Cu<sub>6</sub>Fe<sub>2</sub>GeS<sub>8</sub> (space group P-4m2, tetragonal); DFT-r2SCAN (remark: not the ground state); density 4.622 g/cm³; mean distance to the nearest neighbour 2.277 Å; lattice constant a 7.475 Å; lattice constant c 5.287 Å; mean distance from the Ge site to its 4 nearest neighbours 2.259 Å
ordered Zn<sub>0.75</sub>Cd<sub>0.25</sub>Se (space group Cm, monoclinic); DFT-HSE06; density 5.275 g/cm³; mean distance to the nearest neighbour 2.491 Å; lattice constant a 15.22 Å; lattice constant b 4.098 Å; lattice constant c 7.119 Å; β of the conventional cell 117.7 °
HgCd5S4Te2 (space group P3m1); DFT-r2SCAN; density 5.552 g/cm³; mean distance to the nearest neighbour 2.616 Å; lattice constant a 4.327 Å; lattice constant c 21.14 Å; mean distance from the Hg site to its 4 nearest neighbours 2.721 Å
C<sub>2</sub>H<sub>5</sub>AsO<sub>2</sub> (space group P1, triclinic), under 4 GPa pressure; rVV10; density 2.480 g/cm³; mean distance to the nearest neighbour 1.239 Å; mean distance from the As site to its 3 nearest neighbours 1.688 Å
HfPt<sub>2</sub>S<sub>8</sub>Sn (space group P2/m, monoclinic); rev-vdW-DF2; density 6.348 g/cm³; mean distance to the nearest neighbour 2.441 Å; lattice constant a 8.217 Å; lattice constant b 3.621 Å; lattice constant c 8.327 Å; β of the conventional cell 94.84 °
Co<sub>4</sub>NaO<sub>8</sub>Y (space group F-43m, cubic), -1% (001) biaxial strain; DFT-r2SCAN; density 5.418 g/cm³; mean distance to the nearest neighbour 1.949 Å; shortest distance from Y to its first shell of neighbours 2.098 Å; longest distance from Y to its first shell of neighbours 2.098 Å; strain normal to the (001) plane 1.592 %
Pb<sub>2</sub>Sr (space group P2<sub>1</sub>/m, monoclinic); DFT-PBEsol; density 8.184 g/cm³; mean distance to the nearest neighbour 3.163 Å; lattice constant a 5.124 Å; lattice constant b 4.790 Å; lattice constant c 8.302 Å; β of the conventional cell 90.01 °
Mo<sub>5</sub>TaW<sub>2</sub> (space group P4/mmm, tetragonal); DFT-r2SCAN; density 13.40 g/cm³; mean distance to the nearest neighbour 2.741 Å; lattice constant a 6.338 Å; lattice constant c 6.344 Å
Co<sub>3</sub>Fe<sub>2</sub>MnNi<sub>2</sub> (space group P-4m2, tetragonal); DFT-PBEsol (remark: not the ground state); density 9.019 g/cm³; mean distance to the nearest neighbour 2.455 Å; lattice constant a 3.475 Å; mean distance from the Fe site to its 12 nearest neighbours 2.466 Å
Cd<sub>4</sub>Mg<sub>3</sub>S<sub>6</sub>Se (space group R3m, rhombohedral); DFT-HSE06; density 3.804 g/cm³; mean distance to the nearest neighbour 2.504 Å; lattice constant a 4.119 Å; lattice constant c 70.75 Å; mean distance from the Mg site to its 4 nearest neighbours 2.488 Å
As<sub>2</sub>BiScSe<sub>2</sub>Te<sub>4</sub> (space group Pm, monoclinic); r2SCAN+rVV10; density 6.160 g/cm³; mean distance to the nearest neighbour 2.772 Å; lattice constant a 7.214 Å; lattice constant b 4.049 Å; lattice constant c 19.94 Å; β of the conventional cell 97.19 °
AuCo<sub>3</sub>InNi (space group P-6m2, hexagonal); DFT-r2SCAN; density 10.93 g/cm³; mean distance to the nearest neighbour 2.491 Å; lattice constant a 4.316 Å; lattice constant c 5.156 Å; mean distance from the Co site to its first shell of neighbours 2.744 Å
Co<sub>3</sub>Fe<sub>2</sub>Ni<sub>4</sub> (space group C2/m, monoclinic); DFT-PBEsol; density 9.127 g/cm³; mean distance to the nearest neighbour 2.442 Å; lattice constant a 7.854 Å; lattice constant b 3.476 Å; lattice constant c 7.394 Å; β of the conventional cell 109.4 °
MnTl<sub>12</sub> (space group Im-3, cubic); DFT-r2SCAN; density 11.03 g/cm³; mean distance to the nearest neighbour 3.276 Å; lattice constant a 9.106 Å; mean distance from the Tl site to its 11 nearest neighbours 3.405 Å
AgCoCuW (space group F-43m, cubic); DFT-PBEsol; density 12.75 g/cm³; mean distance to the nearest neighbour 2.597 Å; lattice constant a 5.998 Å; mean distance from the Ag site to its 8 nearest neighbours 2.597 Å
ordered Cs<sub>1.5</sub>K<sub>1.5</sub>Sb (space group R-3m, rhombohedral); DFT-r2SCAN; density 2.720 g/cm³; mean distance to the nearest neighbour 3.657 Å; lattice constant a 7.370 Å; lattice constant c 29.58 Å; mean distance from the Sb site to its 4 nearest neighbours 3.521 Å
InY<sub>2</sub>Zn<sub>2</sub> (space group P4/mbm, tetragonal); DFT-PBEsol; density 6.412 g/cm³; mean distance to the nearest neighbour 2.754 Å; lattice constant a 7.119 Å; lattice constant c 4.327 Å; mean distance from the Zn site to its first shell of neighbours 2.494 Å
WS<sub>3</sub> (tungsten trisulfide) (space group P2<sub>1</sub>/c, monoclinic); DFT-PBEsol; density 4.830 g/cm³; mean distance to the nearest neighbour 2.196 Å; lattice constant a 8.193 Å; lattice constant b 8.194 Å; lattice constant c 14.09 Å; β of the conventional cell 125.5 °
GeO<sub>10</sub>SnZr<sub>3</sub> (space group R3m, rhombohedral); DFT-r2SCAN; density 6.524 g/cm³; mean distance to the nearest neighbour 2.126 Å; lattice constant a 3.581 Å; lattice constant c 42.98 Å; mean distance from the Ge site to its 8 nearest neighbours 2.094 Å
C<sub>12</sub>H<sub>24</sub>MnN<sub>6</sub>O<sub>2</sub>S<sub>4</sub> (space group P2<sub>1</sub>/c, monoclinic), under 4 GPa pressure; r2SCAN+D3(BJ); density 1.819 g/cm³; mean distance to the nearest neighbour 1.167 Å; shortest distance from S to its first shell of neighbours 1.602 Å; longest distance from S to its first shell of neighbours 1.628 Å; change in volume -15.73 %
Cu<sub>2</sub>HgO<sub>3</sub> (space group C2/m, monoclinic); DFT-r2SCAN; density 8.758 g/cm³; mean distance to the nearest neighbour 2.045 Å; lattice constant a 17.03 Å; lattice constant b 2.865 Å; lattice constant c 5.848 Å; β of the conventional cell 92.89 °
F<sub>6</sub>Ge<sub>4</sub>Se (space group R3, rhombohedral); r2SCAN+rVV10; density 4.202 g/cm³; mean distance to the nearest neighbour 1.952 Å; lattice constant a 8.369 Å; lattice constant c 9.451 Å; mean distance from the Se site to its 3 nearest neighbours 2.596 Å
MgSc2SiN4 (space group I-42m); DFT-r2SCAN; density 3.264 g/cm³; mean distance to the nearest neighbour 1.899 Å; lattice constant a 4.743 Å; lattice constant c 8.969 Å; mean distance from the Sc site to its 4 nearest neighbours 2.090 Å
LaMg<sub>2</sub>O<sub>6</sub>Ta (space group C2/m, monoclinic); DFT-HSE06; density 5.752 g/cm³; mean distance to the nearest neighbour 2.005 Å; lattice constant a 10.93 Å; lattice constant b 5.342 Å; lattice constant c 5.200 Å; β of the conventional cell 117.9 °
Ag<sub>2</sub>AuGa<sub>6</sub>Ni<sub>3</sub>Pd<sub>3</sub> (space group R3, rhombohedral); DFT-r2SCAN; density 9.464 g/cm³; mean distance to the nearest neighbour 2.528 Å; lattice constant a 7.080 Å; lattice constant c 16.08 Å; mean distance from the Ga site to its first shell of neighbours 2.655 Å
Ta7CrAu4 (space group I4mm); DFT-r2SCAN; density 16.97 g/cm³; mean distance to the nearest neighbour 2.790 Å; lattice constant a 4.681 Å; lattice constant c 18.81 Å; mean distance from the Cr site to its 14 nearest neighbours 2.990 Å
PtCuAl2 (space group Cmme); DFT-r2SCAN; density 9.444 g/cm³; mean distance to the nearest neighbour 2.580 Å; lattice constant a 5.418 Å; lattice constant b 7.663 Å; lattice constant c 5.296 Å; mean distance from the Pt site to its 14 nearest neighbours 2.820 Å
Re<sub>3</sub>Si (space group Fm-3m, cubic); DFT-PBEsol; density 17.47 g/cm³; mean distance to the nearest neighbour 2.626 Å; lattice constant a 6.064 Å; mean distance from the Re site to its 8 nearest neighbours 2.626 Å
YScAu2Si2 (space group P3m1); DFT-r2SCAN; density 8.490 g/cm³; mean distance to the nearest neighbour 2.648 Å; lattice constant a 4.282 Å; lattice constant c 7.192 Å; mean distance from the Si site to its first shell of neighbours 2.837 Å
Ru9Pt (space group P-6m2); DFT-PBEsol; density 13.61 g/cm³; mean distance to the nearest neighbour 2.617 Å; lattice constant a 2.698 Å; lattice constant c 21.39 Å; mean distance from the Pt site to its 12 nearest neighbours 2.726 Å
BIn<sub>3</sub>P<sub>2</sub>Sb<sub>2</sub> (space group Pm, monoclinic); DFT-r2SCAN; density 5.882 g/cm³; mean distance to the nearest neighbour 2.379 Å; lattice constant a 6.545 Å; lattice constant b 3.191 Å; lattice constant c 9.101 Å; β of the conventional cell 101.1 °
Cu<sub>4</sub>MgNb (space group F-43m, cubic); DFT-r2SCAN; density 7.519 g/cm³; mean distance to the nearest neighbour 2.578 Å; lattice constant a 6.897 Å; mean distance from the Nb site to its 16 nearest neighbours 2.891 Å